Simulation summary

Q: What does DFT (PBE) give for the ZrWGe2Si2 (010) surface (space group Amm2) (thickness t = 7.1 Å)?
A: The surface energy is 1.5 J/m².

Task: estimate the DFT (r2SCAN) result for the ZrTa2C3 (001) surface (space group Immm) (thickness t = 4.8 Å).
Answer: computed band gap 0.0 eV

Task: estimate the SevenNet-l3i5+D3(BJ) (machine-learned potential) result for SnGeSi2O8 (space group P1).
Answer: energy of formation -2.1 eV per atom

Task: estimate the DFT (PBEsol) result for the Cs2TiPCl (11-20) surface (space group P-6m2) (thickness t = 8.5 Å).
Answer: work function 2.0 eV